DFT results

When Ba4AlSn3 (space group Pmm2) (+1.2% biaxial strain in the (001) plane) is calculated with PBE, the atomic volume is 40.4 Å3/atom.